Crystal & Space group & System & measured & Method & Remark & Result \\
\hline
rutile-type ZrO$_2$ & - & ε$_{biax}$ = +2.4% in the (001) plane & - & PBEsol & - & perpendicular strain ε$_⊥$ along the (001) normal -1.428 % \\
NaCl-type InTe & - & (001)-plane biaxial strain: +1%, cell clamped out of plane & - & LDA & - & DOS within ~0.2 eV of E$_F$ 0.438 states/eV per atom; energy relative to the unstrained structure 1.661 meV atom⁻¹; average in-plane stress (σ$_{xx}$ + σ$_{yy}$)/2 (tensile > 0) 1.208 GPa \\
AlGaO$_3$ & Pmn2$_1$, no. 31 & ε$_{biax}$ = +0.5% in the (001) plane & - & PBEsol & doubtful & harmonic average of the effective mass of holes over crystal directions 2.468 m_e \\
cubic perovskite TiBaO$_3$ & - & ε$_{biax}$ = +3% in the (001) plane & unstrained TiBaO3 (Pm-3m): band gap = 3.41 eV (thermal gap from high-temperature equilibrium conductivity (above 600 C), conductivity minimum vs PO2) & HSE03 & - & calculated bandgap energy 2.62 eV \\
Ti$_2$PbBaO$_6$ & Pmm2, no. 25 & ε$_{biax}$ = -3% in the (100) plane & - & AM05 & doubtful: it relaxed to a cell whose proportions differ from the given one's by over 8% & volume per atom 12.4 Å^3/atom \\
ordered In$_{0.5}$Ga$_{0.5}$N & P$\bar{6}$m2, no. 187 & - & - & r²SCAN & - & crystal density 6.698 g/cm³; mean nearest-neighbour distance 2.062 angstrom; unit-cell parameter a 3.572 angstrom; lattice parameter c 4.770 angstrom; average Ga-site bond length (5 nearest neighbors) 2.191 angstrom \\
SnHfCl$_8$ & P2, no. 3 & -3% [100] uniaxial strain & - & PBE+D3(BJ) & - & unit-cell parameter a 6.001 angstrom; cell parameter along the b axis 7.473 angstrom; lattice parameter c 6.253 angstrom; crystal density 3.579 g/cm³; mean nearest-neighbour distance 2.385 angstrom; minimum first-shell distance around Hf 2.316 angstrom \\
W$_2$TaSiGe$_5$ & Cm, no. 8 & - & - & PBE & doubtful: it includes the strain energy of another functional's geometry & formation energy from the elements -0.04 eV/atom \\
Ti$_2$ZrNbSi$_4$ & Pmmm, no. 47 & - & - & WC & - & DOS within ~0.2 eV of E$_F$ 0.550 states/eV per atom \\
GaC$_2$N & P222$_1$, no. 17 & - & - & SevenNet-0 (machine-learned potential) & doubtful: it relaxed to a cell whose proportions differ from the given one's by over 8% & volume per atom 8.3 Å^3/atom \\
GeSiCSn & Pmm2, no. 25 & - & - & optB88-vdW & - & volume per atom 19.2 Å^3/atom \\
Ti8C5 & R-3m & - & a = 6.115, c = 14.9 Å (trigonal ordered) & r²SCAN & - & unit-cell parameter a 6.128 angstrom; lattice parameter c 14.86 angstrom; crystal density 4.566 g/cm³; mean nearest-neighbour distance 2.114 angstrom \\